Calculated properties

| compound | symmetry | case | method | result |
|---|---|---|---|---|
| Ag₆AsPO₈ | R3, no. 146 | -1.5% biaxial strain in the (10-10) plane | PBEsol | strain energy 1.008 meV atom⁻¹; average in-plane stress (tensile positive) -0.641 GPa |
| C₂₂I₁₄ | C2/m, no. 12 | - | ωB97X | theoretical minimum direct band gap 6.426 eV |
| magnesium zinc mercury telluride MgZn₃Hg₂Te₆ | C2, no. 5 | - | r2SCAN | conduction-band effective mass 0.09 m_0 |
| Mg2MnIBr5 | Cm | spins alternating (001) planes | vdW-DF2 | maximum atom-resolved spin moment 4.453 μB |
| InSiS₃ | P3̄1m, no. 162 | +3% uniaxial strain along [1-100], other dimensions held | rev-vdW-DF2 | theoretical minimum direct band gap 1.666 eV |
| RuMg₆S₆O₂ | I4/mmm, no. 139 | - | PBEsol | magnetization M 0.13 Bohr magnetons per atom |
| Ge₃Bi₄ | P4̄3m, no. 215 | at 2 GPa | SCAN | average volume per atom 30.9 Å^3/atom |
| Ca2Co3P | R-3m | - | HSE06 | D(E) averaged from about 0.2 eV below to about 0.2 eV above E_F 0.265 states/eV per atom; electron spin polarization in an energy window around E_F -16.65 %; maximum atom-resolved spin moment 1.267 μB |
| intermetallic Au₃AgSn₃ | Cm, no. 8 | - | PBEsol | average volume per atom 21.6 Å^3/atom |
| intermetallic Fe₃Co₂Ni₅ | P3m1, no. 156 | - | MACE-MPA-0 (machine-learned potential) | Hill shear modulus 61.12 GPa; VRH Young's modulus 164.1 GPa; single-crystal elastic constant C11 272.6 GPa; single-crystal elastic constant C12 148.6 GPa; single-crystal elastic constant C13 99.11 GPa; single-crystal elastic constant C33 322.1 GPa |
| Cd3Be2S5 | Imm2 | - | GLLB-SC | hole conductivity effective mass (directional harmonic mean) 0.542 m_0 |
| Fe2Co | P-3m1 | +1.2% biaxial strain in the (0001) plane | PBEsol | magnetization M 2.28 Bohr magnetons per atom |